Simulation summary

HSE03 predicts that a film with its surfaces parallel to the (100) planes of Pt5Ag6 (approx. thickness: 9 Å, orientation: {211} (parent cubic basis), substitution: Pd for outermost Pt) has a work function of 4.68 eV.
HISS predicts that the (110) NbV4Pt5 surface in P4/mmm, tetragonal (d_slab = 7.6 Å) has a work function of 4.67 eV.
hybrid DFT (HSE06) gives the (100) SrAu3Si2 surface in C2/m, monoclinic (d_slab = 7.3 Å) a work function of 3.38 eV.
DFT (r2SCAN) predicts that the (100) surface of FeIr2Pt in I-4m2 (7.6 Å film) has a work function of 5.17 eV.
DFT (PBEsol) gives the (110) AgTeSe4 surface in P2/c, monoclinic (d_slab = 11.9 Å) a work function of 4.89 eV.
optB88-vdW predicts that the (110) HfZrMoZn surface in F-43m, cubic (d_slab = 4.7 Å) has a work function of 4.29 eV.
MS-PBEl gives a film with its surfaces parallel to the (110) planes of CoPtCuAl5 (thickness of about 8 Å, with substitution of the outermost Al by In) a work function of 4.19 eV.
DFT (LDA) predicts that the (110) VMnRuCo surface in F-43m, cubic (d_slab = 6.2 Å) (remark: doubtful) has a work function of 4.78 eV.
DFT (r2SCAN) predicts that the (100) Y5Bi4Se surface in I4/m, tetragonal (d_slab = 14.5 Å) has a work function of 3.55 eV.
DFT (PBEsol) gives the (110) TaMo surface in P4mm, tetragonal (d_slab = 6.8 Å) a work function of 4.74 eV.
r2SCAN+rVV10 predicts that the (10-10) Y3CoAl3Sn2 surface in P-62m, hexagonal (d_slab = 18.6 Å) has a work function of 3.63 eV.
DFT (r2SCAN) gives the (110) surface of VW3 in Fm-3m (6.6 Å film) a work function of 4.86 eV.